First-principles data

| Crystal | Symmetry | System | Functional | Calculated bandgap [eV] |
|---|---|---|---|---|
| Pb2Sn2SeTe3 | C2/m | (010) surface, 6.7 Å film | GGA-PBEsol | 0.00 |